{"formula": "tetragonal MnFeNi6", "sg": "P4/mmm", "xc": "r2SCAN", "largest atomic moment [μB]": 3.57, "magnetisation [T]": 1.44, "size of the spin polarisation at Fermi level [%]": 31, "lead of parallel spins over the best other order [meV per magnetic atom]": 63}
{"formula": "CaHf(BO3)2", "sg": "R-3", "xc": "r2SCAN", "electronic permittivity": 3.20, "lowest optical vibration at Γ [cm⁻¹]": 153, "highest vibration at Γ, with the longitudinal shift [cm⁻¹]": 1401}
{"formula": "K2Al4SnTe8", "sg": "P4", "xc": "r2SCAN", "density [g/cm³]": 4.51, "energy above competing phases [meV/atom]": 38, "cohesive energy [eV/atom]": 3.20}
{"formula": "LiNbO3-type zinc metastannate", "xc": "evGW0", "theoretical band gap [eV]": 3.92, "experiment": "band gap = 3.4 eV"}
{"formula": "tetragonal Li2CdCl4", "sg": "P4_122", "case": "temperature: 600, bands: hse06, carriers: electrons, doping: 19", "xc": "strained cells' stresses (r²SCAN)", "longitudinal modulus, as AMSET was given it [GPa]": 47}
{"formula": "cubic CoCu3Be4", "sg": "Im-3m", "xc": "r2SCAN", "net magnetic moment [μB/atom]": 0.17}
{"formula": "tetragonal Pd2AgHg", "sg": "P4/mmm", "xc": "r2SCAN", "net magnetic moment [μB/atom]": 0.00}
{"formula": "tetragonal aluminum antimonide (100) surface", "sg": "P4_2/mnm", "xc": "r²SCAN+rVV10", "surface energy [J/m2]": 0.55}
{"formula": "LiCaN", "sg": "Pnma", "case": "temperature: 300", "xc": "Boltzmann equation in PET-MAD, on a structure that the potential relaxed and DFT didn't", "mean lattice thermal conductivity at 300 K by the Boltzmann equation in a learned potential [W/(m K)]": 8.70, "lattice thermal conductivity in its best direction at 300 K by the Boltzmann equation in a learned potential [W/(m K)]": 11.73, "lattice thermal conductivity in its worst direction at 300 K by the Boltzmann equation in a learned potential [W/(m K)]": 6.58, "ratio of the best direction's lattice thermal conductivity to the worst's at 300 K by the Boltzmann equation in a learned potential": 1.78, "mean lattice thermal conductivity with one isotope of each element at 300 K by the Boltzmann equation in a learned potential [W/(m K)]": 8.83, "mean width of the phonons, as a share of their frequency, at 300 K by the Boltzmann equation in a learned potential [%]": 2.11}
{"formula": "orthorhombic RaPrCuS3", "sg": "Pnma", "xc": "r²SCAN+rVV10", "bulk modulus [GPa]": 67}
{"formula": "Y2Sc2Te3Se2S2", "sg": "P2/m", "case": "(001) surface", "xc": "r2SCAN", "surface energy [J/m2]": 0.31}
{"formula": "monoclinic CuTa3O8", "sg": "P2_1/c", "xc": "r²SCANh", "electronic permittivity": 5.60, "lowest optical vibration at Γ [cm⁻¹]": 41, "highest vibration at Γ, with the longitudinal shift [cm⁻¹]": 924}